According to ωB97X-D3(BJ), gaseous (SiH2O)3⁺ (doublet, cation of: cyclotrisiloxane) has a lowest Hirshfeld (stockholder) charge at any one oxygen centre of -0.34 e, a most positive stockholder (Hirshfeld) charge of any O atom of -0.30 e, a least positive SiH2 fragment charge (Hirshfeld) of 0.51 e, a most positive Hirshfeld charge on a single SiH2 group of 0.91 e, a least positive Hirshfeld spin population of any oxygen atom of 0.00 and a highest O Hirshfeld spin population of 0.07.

At the ωB97X-D3(BJ) level, gaseous O3 (name: ozone) shows a lowest Hirshfeld (stockholder) charge at any one oxygen centre of -0.08 e and a most positive stockholder (Hirshfeld) charge of any O atom of 0.16 e.

At the ωB97X-D3(BJ) level, gaseous butyrolactone (name: γ-butyrolactone) shows a lowest Hirshfeld (stockholder) charge at any one oxygen centre of -0.28 e, a most positive stockholder (Hirshfeld) charge of any O atom of -0.13 e, a Hirshfeld charge on the C atom not bonded to H of 0.19 e, a least positive CH2 fragment charge (Hirshfeld) of 0.03 e and a most positive Hirshfeld charge on a single CH2 group of 0.13 e.